At the HSE06 level, interstitial C near the interface of nitrided SiO2 on the polar faces of 4H-SiC (5.9 Å into the 4H-SiC from interface 1, the Si face, (0001), of 4H-SiC against nitrided SiO2, bonded to 1 C + 2 Si at charge +2, bonded to 1 C + 3 Si at charge -2) (remark: one site in one model; its rebonding leaves an atom further out short of a bond) shows a total spin magnetic moment (q = -2) of 0.00 Bohr magnetons, a d_min of the C atom (bond to C, q = -2) of 1.457 Å and a partial charge of the carbon atom from intrinsic atomic orbitals, charge state -2 of -0.99 e.